DFT (PBEsol) predicts that the band of the torsion of OH bonded to Si (one mode per cell) at the reacting site before the step O-H* + Si(nPr)(OMe)3 → O-Si(OMe)3* + C3H8 on amorphous SiO2 with 4.1 OH/nm² (simulation cell of 1.5 nm²) (remark: such values missed their lab check in r2SCAN+rVV10; one small patch, and a learned potential made the glass; less sure, as it couples to atoms that were held) has a band position (harmonic approximation) of 566 cm-1.